Simulation summary

1. Nb2O5 [Pbam], -1.5% biaxial strain in the (001) plane: PBE lattice constant a 5.653 Å, lattice constant b 11.96 Å, lattice constant c 3.573 Å, density 3.655 g/cm³, mean distance to the nearest neighbour 1.854 Å, shortest distance from Nb to its first shell of neighbours 1.798 Å; vs experiment: unstrained Nb2O5 (monoclinic): density = 4.6 g/cm³
2. monoclinic Ti2SrBaO6 [Pm], (001) in-plane biaxial strain of +1.2%: PBE lattice constant a 4.089 Å, lattice constant b 4.007 Å, lattice constant c 7.937 Å, density 5.320 g/cm³, mean distance to the nearest neighbour 2.066 Å, shortest distance from Ba to its first shell of neighbours 2.800 Å
3. orthorhombic Cr2LiNaF8 [Immm], (100) in-plane biaxial strain of +2.4%: PBEsol lattice constant a 6.009 Å, lattice constant b 6.720 Å, lattice constant c 7.320 Å, density 3.212 g/cm³, mean distance to the nearest neighbour 1.941 Å, shortest distance from Cr to its first shell of neighbours 1.880 Å
4. CaF2-type Al2Pt: PBEsol lattice constant a 5.896 Å, density 8.070 g/cm³, mean distance to the nearest neighbour 2.553 Å; vs experiment: a = 5.92 Å (cF12), density = 7.963 g/cm³ (X-ray)